compound; space group; case; functional; remark; result
Zr3SSe3Te2; P3m1; P substituting for Te (site 1 of 2), 1 in 8; MS-PBEl; doubtful: it includes the strain energy of another functional's geometry; substitution energy 1.02 eV
Mg6InSn; P4/mmm; substitutional lead impurity at the indium site (PbIn), substitution level 1/8; r²SCAN; -; "lattice constant a 4.455 Å; lattice constant c 8.995 Å; mean distance from the doped site to its 12 nearest neighbours 3.182 Å; change in volume per atom 0.221 %"
WTiC2; P31m; -; TM; -; computed band gap 0.00 eV
ordered Hf0.5Zr0.5Ga3; P4/mmm; substitutional tin impurity at the gallium site (SnGa) (next to 8 Ga and 4 Hf), substitution level 1/24; BLYP; -; density of states within about 0.4 eV of the Fermi level 0.441 states/eV per atom
ordered NiSe0.5S1.5; P-3m1; 2D slab, number of layers: 1; optB88-vdW; doubtful: it includes the strain energy of another functional's geometry; formation energy -0.26 eV/atom
ordered Hf0.25Zr0.5Ti0.25S2; P2; 2D slab, number of layers: 1; rev-vdW-DF2; -; electron affinity 5.69 eV
LaGa2Al4; Cmmm; -; HSE; -; computed band gap 0.00 eV
ST12 Ge; -; (100) face, 11.9 Å layer with hydrogen surface passivation; optB88-vdW; -; computed smallest direct gap 1.058 eV
Hf2Nb2Zn; I4/mmm; (110) face, slab thickness = 4.7 Å; HSEsol; -; computed band gap 0.00 eV
CsYLuBr7; Amm2; -; r²SCAN; -; mean distance from Lu to its 7 nearest neighbours 2.837 Å
SrBi2O6; P-31m; (11-20) face, slab thickness = 5.6 Å; HSE06@PBE; -; electron affinity 5.95 eV
MnAgAl2; P4/mmm; neutral manganese vacancy defect (VMn), 32 atoms per supercell; GGA-PBEsol; -; "density of states within about 0.4 eV of the Fermi level 0.441 states/eV per atom; spin polarisation near the Fermi level -29.95 %; net spin moment of the cell 13.39 μB; largest spin moment on one atom 2.437 μB"
Hf2Zr3N4; P-3m1; (10-10) surface, 5.6 Å film; BEEF-vdW; -; density of states within about 0.2 eV of the Fermi level 0.790 states/eV per atom
Zr3Ir2RhGa3; P-62m; (10-10) face, slab thickness = 6.2 Å; r²SCAN; -; density of states within about 0.2 eV of the Fermi level 0.940 states/eV per atom
CrPt6In; P4/mmm; substitutional niobium impurity at the chromium site (NbCr), substitution level 1/4; HSEsol; -; "density of states within about 0.4 eV of the Fermi level 0.527 states/eV per atom; spin polarisation near the Fermi level 13.48 %; net spin moment of the cell 10.55 μB; largest spin moment on one atom 3.378 μB"
La2NiGaSi2; Imm2; -; AM05; doubtful: it includes the strain energy of another functional's geometry; formation energy -0.74 eV/atom
Ba3ScTi2O9; P-3m1; -; GGA-PBEsol; doubtful; spin polarisation near the Fermi level -14.00 %
ordered Hf1.5Zr0.5BiP; P3m1; substitutional tantalum impurity at the zirconium site (TaZr), substitution level 1/4; HISS; -; density of states within about 0.4 eV of the Fermi level 0.203 states/eV per atom
TaNb6; I4/mmm; (100) surface, 6.5 Å film; HISS; doubtful: the cells may differ in a second way, such as a distortion that only some of them made, so their differences needn't come from the stated change; density of states within about 0.2 eV of the Fermi level 0.839 states/eV per atom
Cu3SbS4; Pmn21; -; LDA; -; density of states within about 0.4 eV of the Fermi level 0.269 states/eV per atom
Sc2Al3Ge2; -; (100)-cut slab, ca. 10 Å thick, in the ordered crystal's own setting; WC; -; density of states within about 0.2 eV of the Fermi level 0.566 states/eV per atom
UNi2In; Fm-3m; -; GGA-PBEsol; -; lattice constant a 6.377 Å
PtPd2Ni5Si4; Pm; substitutional arsenic impurity at the silicon site (AsSi) (next to 5 Ni, 2 Pd and 2 Pt), substitution level 1/8; r²SCAN; -; density of states within about 0.4 eV of the Fermi level 0.234 states/eV per atom
La3Ti2N6; I4/mmm; -; OFR2; doubtful: it includes the strain energy of another functional's geometry; formation energy -1.69 eV/atom